Calculated properties

Q: What does DFT-PBE give for a neutral Y antisite on the Sc site (Y(Sc)) in Y2Sc2InN5 [C2/m] (supercell size: 30 atoms)?
A: The mean radial displacement of the defect's first coordination shell (positive outward) is 0.068 Å and the maximum change in position of a host atom is 0.086 Å.

Q: What does DFT-PBEsol give for a neutral Cu vacancy defect (Vac(Cu)) in ScCu2InO4 [P-3m1] (supercell size: 32 atoms)?
A: The mean radial displacement of the defect's first coordination shell (positive outward) is 0.087 Å and the maximum change in position of a host atom is 0.143 Å.

Q: What does DFT-PBEsol give for a neutral As vacancy defect (Vac(As)) in NiAs2O4 [P4_2/mbc] (supercell size: 28 atoms)?
A: The mean radial displacement of the defect's first coordination shell (positive outward) is 0.079 Å and the maximum change in position of a host atom is 0.312 Å.

Task: estimate the DFT-r2SCAN result for a neutral Ta-on-Ti antisite in Ti2TaNbAl12 [Pmmm] (32-atom cell).
Answer: mean radial displacement of the defect's first coordination shell (positive outward) 0.008 Å and maximum change in position of a host atom 0.018 Å

Task: estimate the PBE+D3(BJ) result for a neutral Se-on-Te antisite (site 2 of 2) in Mo4SSe5Te2 [Pm] (24-atom cell).
Answer: mean radial displacement of the defect's first coordination shell (positive outward) -0.030 Å and maximum change in position of a host atom 0.031 Å

Q: What does DFT-PBE give for a neutral Nb vacancy in V2NbN3 [P-6m2] (24-atom cell)?
A: The mean radial displacement of the defect's first coordination shell (positive outward) is 0.059 Å and the maximum change in position of a host atom is 0.102 Å.

Task: estimate the DFT-PBEsol result for a neutral Si antisite on the Ge site (Si(Ge)) in Ge3Si3N8 [P-6] (supercell size: 28 atoms).
Answer: mean radial displacement of the defect's first coordination shell (positive outward) -0.079 Å and maximum change in position of a host atom 0.086 Å

Task: estimate the DFT-PBEsol result for a neutral Ta antisite on the Al site (Ta(Al)) (site 1 of 2) in TaTiAl6 [P-6m2] (supercell size: 24 atoms).
Answer: mean radial displacement of the defect's first coordination shell (positive outward) 0.002 Å and maximum change in position of a host atom 0.101 Å

Q: What does DFT-r2SCAN give for a neutral Ti antisite on the Si site (Ti(Si)) (next to 2 Hf, 9 Si and 3 Ti) in HfTi3Si8 [C222] (supercell size: 36 atoms)?
A: The mean radial displacement of the defect's first coordination shell (positive outward) is -0.001 Å and the maximum change in position of a host atom is 0.146 Å.

Q: What does DFT-PBEsol give for a neutral Sb antisite on the Co site (Sb(Co)) in costibite (CoSbS) (supercell size: 24 atoms)?
A: The mean radial displacement of the defect's first coordination shell (positive outward) is 0.281 Å and the maximum change in position of a host atom is 0.357 Å.

Q: What does DFT-PBEsol give for a neutral B vacancy defect (Vac(B)) in Co3NiB2 [Cmmm] (supercell size: 36 atoms)?
A: The mean radial displacement of the defect's first coordination shell (positive outward) is -0.012 Å and the maximum change in position of a host atom is 0.037 Å.

Q: What does DFT-r2SCAN give for a neutral Zr vacancy defect (Vac(Zr)) (next to 6 Pt, 5 Si and 4 Zr) in Zr3TiPt4Si4 [Pm] (supercell size: 24 atoms)?
A: The mean radial displacement of the defect's first coordination shell (positive outward) is -0.028 Å and the maximum change in position of a host atom is 0.133 Å.

Q: What does DFT-PBE give for a neutral Al vacancy defect (Vac(Al)) in In2AlN3 [Cmc2_1] (supercell size: 24 atoms)?
A: The mean radial displacement of the defect's first coordination shell (positive outward) is 0.306 Å and the maximum change in position of a host atom is 0.332 Å.

Task: estimate the DFT (LDA) result for a neutral Sn antisite on the Si site (Sn(Si)) (next to 2 Si and 2 Sn) in Si2GeSn [Pmm2] (biaxial ε∥ = +2% on (001) ≡ {001}_tet, 32 atoms/cell).
Answer: mean radial displacement of the defect's first coordination shell (positive outward) 0.163 Å and maximum change in position of a host atom 0.164 Å

Q: What does DFT-r2SCAN give for a neutral Cu-on-Cr antisite in CuCrS2 [R3m] (28-atom cell)?
A: The mean radial displacement of the defect's first coordination shell (positive outward) is 0.026 Å and the maximum change in position of a host atom is 0.168 Å.

Q: What does DFT-PBEsol give for a neutral vanadium vacancy defect (Va(V)) in K2MnV2O7 [P-42_1m] (supercell size: 24 atoms)?
A: The mean radial displacement of the defect's first coordination shell (positive outward) is -0.409 Å and the maximum change in position of a host atom is 2.187 Å.